Computed values

| Formula | Symmetry | Functional | Bulk modulus [GPa] |
|---|---|---|---|
| C$_3$Ga$_2$Hf$_5$ | R$\bar{3}$m, No. 166 | DFT (PBEsol) | 161 |
| NaZnCl3 | R-3 | DFT (PBEsol) | 33 |
| Cu$_3$S$_3$SeV | R3m, No. 160 | DFT (PBEsol) | 48 |
| AlC$_2$NbTi$_2$ | P3m1, No. 156 | DFT (PBEsol) | 178 |